DFT results

We ran PBE on a Ti atom occupying a Ta lattice site (Ti_Ta) in A15 Ta3Sn (1 out of 24) (remark: doubtful) and found that its density of states within about 0.4 eV of the Fermi level is 0.961 states/eV per atom.
We ran r2SCAN on a neutral vacancy on the Ti sublattice (V_Ti) in Ti2CoNiSi8 (Cmmm, no. 65) (calculated in a cell of 24 atoms) and found that its density of states within about 0.4 eV of the Fermi level is 0.344 states/eV per atom.
When Ti3SeS2 (P-6m2, no. 187) is calculated with PBE, the density of states within about 0.4 eV of the Fermi level is 0.374 states/eV per atom.
We ran r2SCAN+D3(BJ) on a neutral Hf vacancy in HfTiSe4 (P-3m1) (24-atom cell) and found that its density of states within about 0.4 eV of the Fermi level is 0.442 states/eV per atom.
We ran PBE on a Mo atom occupying a W lattice site (Mo_W) in Ta3WN4 (P-6m2, no. 187) (1 out of 4) and found that its density of states within about 0.4 eV of the Fermi level is 0.248 states/eV per atom.
When a Cd atom occupying an In lattice site (Cd_In) in CuAl2-type AgIn2 (x_Cd = 25%) is calculated with PBE, the density of states within about 0.4 eV of the Fermi level is 0.398 states/eV per atom.
We ran r2SCAN on a Sb atom occupying a Se lattice site (Sb_Se) in a sheet of PtSe2 (x_Sb = 12.5%) and found that its density of states within about 0.4 eV of the Fermi level is 0.378 states/eV per atom.
We ran PBE on HfTi3N4 (Cmmm) and found that its density of states within about 0.4 eV of the Fermi level is 0.417 states/eV per atom.
When As substituting for Se (next to 3 Ta) in TaWS2Se2 (P3m1) (25% As) is calculated with rev-vdW-DF2, the density of states within about 0.4 eV of the Fermi level is 0.396 states/eV per atom.
When a Mn atom occupying a W lattice site (Mn_W) (site 1 of 2) in W3MoSi8 (P2/m, no. 10) (1 out of 6) is calculated with PBEsol, the density of states within about 0.4 eV of the Fermi level is 0.176 states/eV per atom, the spin polarisation near the Fermi level is 19.35 %, the net spin moment of the cell is 0.700 μB and the largest spin moment on one atom is 0.698 μB.
We ran LDA on Y3InP4 (Pm-3m, no. 221) and found that its density of states within about 0.4 eV of the Fermi level is 0.250 states/eV per atom.
When Ag substituting for Mg in MgIrAl2 (Fm-3m) (1 in 8) is calculated with RPBE, the density of states within about 0.4 eV of the Fermi level is 0.269 states/eV per atom.
When a Cr atom occupying a Fe lattice site (Cr_Fe) in V2MnFe (P4/mmm, no. 123) (x_Cr = 25%) is calculated with r2SCAN (remark: doubtful), the density of states within about 0.4 eV of the Fermi level is 0.520 states/eV per atom, the spin polarisation near the Fermi level is 19.89 %, the net spin moment of the cell is 2.734 μB and the largest spin moment on one atom is 2.801 μB.
We ran LDA on a P atom occupying a S lattice site (P_S) (site 5 of 7) in W3TaS7Se (P3m1, no. 156) (x_P = 14.3%) and found that its density of states within about 0.4 eV of the Fermi level is 0.282 states/eV per atom.
When Hf4ZrC5 (R-3m, no. 166) is calculated with SCAN, the density of states within about 0.4 eV of the Fermi level is 0.128 states/eV per atom.
We ran r2SCAN+D3(BJ) on Sc substituting for Hf (3-fold site) in Hf2S2SeTe (P3m1) (12.5% Sc) (remark: doubtful: the average over energy may be far from the value at the Fermi level itself, and can even change the other way) and found that its density of states within about 0.4 eV of the Fermi level is 0.102 states/eV per atom.
When a Ru atom occupying a Fe lattice site (Ru_Fe) in LaFe4P12 (Im-3, no. 204) (x_Ru = 12.5%) is calculated with PBEsol, the density of states within about 0.4 eV of the Fermi level is 0.272 states/eV per atom.
When a neutral vacancy on the La sublattice (V_La) in LaRu2Si2 (I4/mmm, no. 139) (calculated in a cell of 25 atoms) is calculated with rSCAN, the density of states within about 0.4 eV of the Fermi level is 0.463 states/eV per atom.
We ran revPBE on CoNiSi4 (P4/mmm, no. 123) and found that its density of states within about 0.4 eV of the Fermi level is 0.192 states/eV per atom.
We ran revPBE+D3 on AlGa3C2O2 (Pm, no. 6) and found that its density of states within about 0.4 eV of the Fermi level is 0.107 states/eV per atom.
When a B atom occupying a N lattice site (B_N) (next to 2 Hf and 4 Zr) in HfZrN2 (P4/mmm, no. 123) (1 out of 16) is calculated with vdW-DF-cx, the density of states within about 0.4 eV of the Fermi level is 0.309 states/eV per atom.
We ran LDA on a Ta atom occupying a Zr lattice site (Ta_Zr) in C15 ZrFe2 (x_Ta = 12.5%) and found that its density of states within about 0.4 eV of the Fermi level is 1.224 states/eV per atom, its spin polarisation near the Fermi level is -16.37 %, its net spin moment of the cell is 19.41 μB and its largest spin moment on one atom is 1.399 μB.
We ran r2SCAN on a neutral Pb-on-Si antisite (Pb_Si) in Pb3Si2C (I-4m2, no. 119) (calculated in a cell of 30 atoms) and found that its density of states within about 0.4 eV of the Fermi level is 0.223 states/eV per atom.
We ran PBE on a Sn atom occupying a Mo lattice site (Sn_Mo) (site 1 of 2) in TaMoN2 (P-3m1, no. 164) (1 out of 8) and found that its density of states within about 0.4 eV of the Fermi level is 0.413 states/eV per atom.
When marcasite-type NiAs2 is calculated with r2SCAN, the density of states within about 0.4 eV of the Fermi level is 0.337 states/eV per atom.
When Pd3PtGe2Si2 (Pm, no. 6) is calculated with PBE, the density of states within about 0.4 eV of the Fermi level is 0.265 states/eV per atom.
We ran r2SCAN on Re3MoO12 (P4/mmm, no. 123) and found that its density of states within about 0.4 eV of the Fermi level is 0.208 states/eV per atom.
We ran r2SCAN on a P atom occupying a C lattice site (P_C) (next to 6 Ta) in Ta3TiC4 (Pm-3m, no. 221) (1 out of 16) and found that its density of states within about 0.4 eV of the Fermi level is 0.298 states/eV per atom.
When N substituting for C (next to 5 Hf and 1 Ti) in Hf2TiC3 (I4/mmm) (1 in 15) is calculated with rev-vdW-DF2, the density of states within about 0.4 eV of the Fermi level is 0.159 states/eV per atom.
We ran PBEsol on MnFe3 (Cmmm, no. 65) and found that its density of states within about 0.4 eV of the Fermi level is 1.138 states/eV per atom, its spin polarisation near the Fermi level is 39.96 % and its largest spin moment on one atom is 2.257 μB.
When Ca3Ag (Pm-3m, no. 221) is calculated with PW91 (remark: doubtful), the density of states within about 0.4 eV of the Fermi level is 0.963 states/eV per atom.
When a Zr atom occupying a Nb lattice site (Zr_Nb) in TaNbAl6 (Cmmm, no. 65) (-0.75% biaxial strain in the (010) plane ({001} in the parent tetragonal cell), 1/4 doping) is calculated with PBE, the density of states within about 0.4 eV of the Fermi level is 0.193 states/eV per atom.